Calculated properties

Within DD-r2SCAN, Li incorporated on the Ga sublattice neighboring Ge incorporated on the Ga sublattice (Li(Ga)–Ge(Ga)) in GaN (ground-state configuration in each charge state) (remark: not checked against measurements) is found to have a (−1/0) charge transition level above the VBM of 1.09 eV, a dε(0/-1)/dP, referenced to the VBM of -8 meV/GPa and a pressure coefficient of E_C − ε(0/-1) of 46 meV/GPa.
Within r2SCAN+rVV10 with HSE06 band edges, a substitutional bismuth impurity at the aluminum site in tetragonal GaAlSb2 [No. 115] (ordered alloy) (remark: spin-orbit coupling matters here, and is left out) is found to have a (0/+1) charge transition level above the VBM of 0.62 eV and a (0/+1) charge transition level below the CBM of 0.47 eV.
Within r2SCAN with HSE06 band edges, Co incorporated on the Mg sublattice (Co(Mg)) in ordered Mg0.125Zn0.875Se [F-43m, no. 216] (alloy with ordered site occupancies) (remark: not converged with the cell's size; a charge may not be stable; less sure for a partly filled d or f shell; the host's gap may be too narrow; this method missed its lab check) is found to have a (0/+1) charge transition level above the VBM of 0.11 eV and a (0/+1) charge transition level below the CBM of 2.38 eV.
Within DD-RSH-CAM, interstitial N in cubic Sc2O3 [Ia-3] (remark: a lower state may be missing; the host's gap may be too wide; this method missed its lab check) is found to have a (+2/+3) charge transition level above the VBM of 1.62 eV, a (+2/+3) charge transition level below the CBM of 5.66 eV, a (0/+2) charge transition level above the VBM of 3.02 eV, a (0/+2) charge transition level below the CBM of 4.26 eV, a (−1/0) charge transition level above the VBM of 3.88 eV and a (−1/0) charge transition level below the CBM of 3.39 eV.
Ta on Hf's site in HfZrO4 [Pc] (net spin 0 μB at charge -3 and 1 μB at charge -4) was studied in DD-r2SCAN (remark: the host itself traps this carrier about as well), where its (−4/−3) charge transition level above the VBM equals 5.81 eV and its (−4/−3) charge transition level below the CBM equals 0.52 eV.
Within DD-RSH-CAM + a hydrogenic model with r2SCAN's band mass, Si incorporated on the As sublattice (Si(As)) in ordered AlSb0.75As0.25 [P-43m, no. 215] (alloy with ordered site occupancies) (remark: spin-orbit coupling matters here, and is left out; this method missed its lab check) is found to have a (−1/0) charge transition level above the VBM of 0.06 eV and a (−1/0) charge transition level below the CBM of 1.41 eV.
Within HISS, interstitial N in wurtzite AlN [P63mc] (net spin 0 μB at charge +3 and 1 μB at charge +2) (remark: this method missed its lab check) is found to have a (+2/+3) charge transition level above the VBM of 0.44 eV and a (+2/+3) charge transition level below the CBM of 6.18 eV.
A Na interstitial defect (Na(i)) in trigonal Te [P3_121, no. 152] was studied in HSE06 + a hydrogenic model with r2SCAN's band mass (remark: an unsure finite-size correction; a lower state may be missing; spin-orbit coupling matters here, and is left out; this method missed its lab check), where its (0/+1) charge transition level above the VBM equals 0.61 eV.
Sc on Si's site next to interstitial O in 4H-SiC [P63mc] (in its lowest form at each charge) was studied in r²SCAN (remark: not checked against measurements), where its (−1/0) charge transition level above the VBM equals 0.82 eV, its dε(0/-1)/dP, referenced to the VBM equals 2 meV/GPa and its pressure coefficient of E_C − ε(0/-1) equals 0 meV/GPa.
Within r²SCAN, a Se substitutional neighboring a B substitutional (Se(Si)–B(Si)) in Si (net spin moment: 0 μB for charge +1, 1 μB for charge 0) (remark: this method missed its lab check) is found to have a (0/+1) charge transition level above the VBM of 0.54 eV and a (0/+1) charge transition level below the CBM of 0.24 eV.
Sr incorporated on the La sublattice neighboring Mg incorporated on the Al sublattice (Sr(La)–Mg(Al)) in rhombohedral AlLaO3 (ground-state configuration in each charge state) was studied in HSE (remark: the pair may not be bound; not checked against measurements), where its (−2/0) charge transition level above the VBM equals 0.54 eV.
Within HSE, Se on C's site in C [Fd-3m] (net spin 1 μB at charge +1 and 0 μB at charge 0) is found to have a (0/+1) charge transition level above the VBM of 3.86 eV and a (0/+1) charge transition level below the CBM of 1.43 eV.